Calculated properties

Task: estimate the HSE06 result for Cs₂SrI₄ (I-42d).
Answer: calculated least direct gap 4.42 eV

Q: What does HSE06 give for LiMgAlF₆ (P4₂nm)?
A: The calculated least direct gap is 10.09 eV.

Task: estimate the HSE06 result for LiSr₂PdH₅ (P4/mmm).
Answer: calculated least direct gap 1.78 eV, density 4.14 g/cm³ and energy above competing phases 142 meV/atom

Task: estimate the HSE06 result for BaGe₃P₂S₄ (P1).
Answer: calculated least direct gap 2.09 eV